Calculated properties

Within DFT-r2SCAN, a (110)-oriented FeTa₄P surface [P4/mcc] (outermost layer Ta, subsurface FeP) is found to have a work function of 3.89 eV. a (110)-oriented L12 Pd₃Fe surface (outermost layer half a layer of FePd, subsurface 2 Pd) was studied in DFT-r2SCAN, where its work function equals 4.62 eV. a (001)-oriented AlPt₂ surface [Pnma] (outermost layer Pt, subsurface Al) was studied in DFT-r2SCAN, where its work function equals 4.83 eV. a (10-10)-oriented PtY₂Si₃ surface [P6/mmm] (outermost layer 2 Y, subsurface PtSi) was studied in DFT-r2SCAN, where its work function equals 2.47 eV. a (110)-oriented B2 PtSc surface (outermost layer PtSc, subsurface PtSc) was studied in DFT-r2SCAN, where its work function equals 3.65 eV. a (10-10)-oriented Ag₄Mg₆Ba surface [P-6m2] (outermost layer 2 Mg, subsurface Ag) was studied in DFT-r2SCAN, where its work function equals 3.32 eV. The (010) surface of CaCu5Al7 [Imm2] (ending in half a plane of Al over CaCuAl3) was studied in DFT-r2SCAN, where its work function equals 4.02 eV. a (100)-oriented MgAgAs-type SnAuSc surface (outermost layer half a layer of Au, subsurface ScSn) was studied in DFT-r2SCAN, where its work function equals 3.85 eV. a (100)-oriented B2 IrSc surface [Pm-3m] (outermost layer Ir, subsurface Sc) was studied in DFT-r2SCAN, where its work function equals 4.33 eV. Within DFT-r2SCAN, a (100)-oriented Al₁₀V surface [Fd-3m] (outermost layer 4 Al, subsurface Al) is found to have a work function of 4.36 eV. a (011)-oriented Zn₂Lu surface [Imma] (outermost layer Zn, subsurface Lu) was studied in DFT-r2SCAN, where its work function equals 3.61 eV. a (111)-oriented FeSi-type AlPt surface (outermost layer Pt, subsurface Al) was studied in DFT-r2SCAN, where its work function equals 4.55 eV. a (111)-oriented GaAg₂Mg surface [Fm-3m] (outermost layer half a layer of Mg, subsurface Ag) was studied in DFT-r2SCAN, where its work function equals 3.72 eV. Within DFT-r2SCAN, a (0001)-oriented C14 Mg₂Sr surface (outermost layer Sr, subsurface 3 Mg) is found to have a work function of 2.18 eV. Within DFT-r2SCAN, a (101)-oriented Ga₆Fe₆Sc surface [Immm] (outermost layer Ga, subsurface Ga and 4 Fe) is found to have a work function of 4.44 eV. Within DFT-r2SCAN, a (011)-oriented Al₁₂CoMn surface [Amm2] (outermost layer Al, subsurface Al, 2 Al, 2 Al, Al and Mn) is found to have a work function of 4.15 eV. Within DFT-r2SCAN, the (001) surface of MgCuAl2 [Cmcm] (ending in MgCu over Al) is found to have a work function of 3.71 eV. a (101)-oriented Ta₂La₃N₆ surface [I4/mmm] (outermost layer half a layer of La, subsurface N, La and N) was studied in DFT-r2SCAN, where its work function equals 1.38 eV. The (101) surface of TmRuB2 [Pnma] (ending in TmRu over Tm) was studied in DFT-r2SCAN, where its work function equals 2.64 eV. Within DFT-r2SCAN, a (101)-oriented D022 Ni₃V surface (outermost layer half a layer of Ni, subsurface Ni and V) is found to have a work function of 4.65 eV. Within DFT-r2SCAN, a (100)-oriented Ni₅Ba₂Ge₄ surface [C2/m] (outermost layer Ba, subsurface Ni) is found to have a work function of 2.95 eV. a (001)-oriented Ta₅S₈ surface [C2/m] (outermost layer TaS, subsurface S) was studied in r2SCAN+rVV10, where its work function equals 4.63 eV. a (101)-oriented Ir₄Co surface [I4/m] (outermost layer Ir, subsurface Ir, Ir and Ir) was studied in DFT-r2SCAN, where its work function equals 5.20 eV. Within DFT-r2SCAN, a (112)-oriented ordered Ge₀.₃₁₂₅Si₀.₆₈₇₅ surface [Cm] (outermost layer Ge₂Si₆, subsurface Ge₃Si₅) is found to have a work function of 4.92 eV. Within DFT-r2SCAN, a (0001)-oriented Ga₂Zr₅C₃ surface [R-3m] (outermost layer Zr, subsurface C) is found to have a work function of 4.54 eV. a (0001)-oriented In₂Zr₅C₃ surface [R-3m] (outermost layer In, subsurface Zr and C) was studied in DFT-r2SCAN, where its work function equals 4.27 eV. The (101) surface of PrCuAl3 [I4mm] (ending in half a plane of Pr over Al and Al) was studied in DFT-r2SCAN, where its work function equals 3.17 eV. Within DFT-r2SCAN, a (101)-oriented IrYSi surface [Pnma] (outermost layer Y₂Si, subsurface Ir) is found to have a work function of 2.88 eV. Within DFT-r2SCAN, a (001)-oriented Co₂ErSi₂ surface [I4/mmm] (outermost layer half a layer of Er, subsurface Si) is found to have a work function of 2.86 eV. a (010)-oriented Ga₂CoSc surface [Cmcm] (outermost layer Sc, subsurface 2 Ga) was studied in DFT-r2SCAN, where its work function equals 3.21 eV. Within DFT-r2SCAN, a (100)-oriented Ti₄YN₆ surface [Cmcm] (outermost layer Ti4YN6, subsurface Ti4YN6) is found to have a work function of 3.27 eV. Within DFT-r2SCAN, the (001) surface of Ho2NiSn6 [Cmmm] (ending in NiSn4 over Ho2Sn2) is found to have a work function of 4.63 eV.